Q: What does r2SCAN + defect scattering theory give for the rearranged defect that started as N on the Zr site in hexagonal Zr<sub>4</sub>Al<sub>3</sub> [P6/mmm] (begun on the 2e Zr site) (remark: not checked against measurements; a host atom left its site as it relaxed; it's magnetic in only some functionals)?
A: The Tr(Δρ<sub>0</sub>)/(3c) (c → 0) is 49.5 μΩ cm per at.%, the dilute-limit defect resistivity per at.% for current along a is 55.8 μΩ cm per at.% and the Δρ<sub>0</sub>,c per at.% in the dilute limit is 37.0 μΩ cm per at.%.

Task: estimate the PBEsol + defect scattering theory result for N at a vacancy of Si near Si on Ti's site in hexagonal pentatitanium trisilicide [P6<sub>3</sub>/mcm] (replacing one 4d Ti atom) (remark: not checked against measurements; only the initial slope, as a whole at.% may add far less; probably only metastable against splitting into two defects).
Answer: Tr(Δρ<sub>0</sub>)/(3c) (c → 0) 108 μΩ cm per at.%

Task: estimate the r2SCAN + defect scattering theory result for interstitial O next to a vacancy of Al in Al3Ti [I4/mmm] (vacancy on the 4d Al site, in a hole beside the vacant site, D022 structure) (remark: not checked against measurements).
Answer: Tr(Δρ<sub>0</sub>)/(3c) (c → 0) 26.3 μΩ cm per at.%, dilute-limit defect resistivity per at.% for current along a 27.0 μΩ cm per at.% and Δρ<sub>0</sub>,c per at.% in the dilute limit 24.9 μΩ cm per at.%

Q: What does PBEsol + defect scattering theory give for the point defect Cl<sub>i</sub> in cubic rhodium silicide [P2<sub>1</sub>3] (remark: not checked against measurements; only the initial slope, as a whole at.% may add far less; may not be converged with the cell's size; less reliable, as a host atom has left its site; another form may be the real one)?
A: The residual resistivity per atomic percent in the dilute limit is 608 μΩ cm per at.%.

Task: estimate the LAK + defect scattering theory result for the (V<sub>Zr</sub> + N<sub>i</sub>) complex in orthorhombic ZrAl [Cmcm] (remark: not checked against measurements; only metastable, as the same atoms are lower as a pair).
Answer: Tr(Δρ<sub>0</sub>)/(3c) (c → 0) 52.5 μΩ cm per at.%

Q: What does RPBE + defect scattering theory give for the rearranged defect that replaces one Al with N in cubic OsAl [Pm-3m] (remark: not checked against measurements; may depend on the cell's size; spin-orbit coupling would change it; probably only metastable against splitting into two defects)?
A: The residual resistivity per atomic percent in the dilute limit is 16.5 μΩ cm per at.%.